Calculated properties

Within SevenNet-0 (machine-learned potential), triclinic CsPH (P1) (remark: doubtful: it relaxed to a cell whose proportions differ from the given one's by over 8%) is found to have a formation energy per atom of -0.43 eV per atom. Within DFT (r2SCAN), monoclinic BaLaAlS$_4$ (P2$_1$/m) is found to have a formation energy per atom of -2.14 eV per atom. YSc2GaN4 (Cm) was studied in PET-OMat-S (machine-learned potential), where its formation energy per atom equals -1.37 eV per atom. hexagonal Bi$_2$CN$_2$O$_2$ (P6$_3$/mmc) was studied in DFT-PBEsol, where its formation energy per atom equals -0.55 eV per atom.